First-principles data

compound; space group; functional; remark; result
RhIrNi2Al4; Pmm2; DFT-PBEsol; -; bulk modulus 199 GPa
AlInSc5N7; R3m, No. 160; DFT-PBEsol; doubtful; static k value 42.8
In5GaAs2P2Sb2; C2; DFT-HSE06; -; calculated band gap 0.47 eV
NiZr2S4; Cm, No. 8; DFT-PBEsol; -; atomic volume 18.6 Å3/atom
TiZrGeSi3; C2, No. 5; DFT-r2SCAN; -; atomic volume 15.8 Å3/atom
NiPdAg3; P2/m, No. 10; DFT-PBEsol; -; "ρ 10.86 g cm⁻³; average distance from each atom to its closest neighbor 2.692 Å; lattice parameter along the a axis 4.802 Å; unit cell dimension b 2.777 Å; c-axis lattice parameter 11.32 Å; angle β between the conventional lattice vectors a and c 97.95 deg"
Al3BP4; R3m; DFT-PBEsol; -; formation enthalpy -0.34 eV/atom
Sc2AsS; P63/mmc, No. 194; DFT-PBEsol; -; electrical resistivity at 300 K 22.7 micro-ohm cm